Simulation summary

compound	system	method	remark	quadrupole coupling C_Q of ⁶⁷Zn [MHz]	field-gradient asymmetry η
a-InGaZnO4 model prepared by cooling at 270 K/ps	Zn atom (bonded to 5 O; to 4 O without the defect; 3.69 Å from the defect) at an O vacancy (charge 0; the missing O was bonded to 1 In, 1 Ga and 2 Zn; nearest metals Zn at 1.7 Å, Zn at 1.7 Å, Ga at 1.7 Å, In at 2.4 Å and In at 3.4 Å)	r²SCAN	such values missed their lab check; a learned potential made the glass; includes a lasting rearrangement of the glass	-34.9	0.83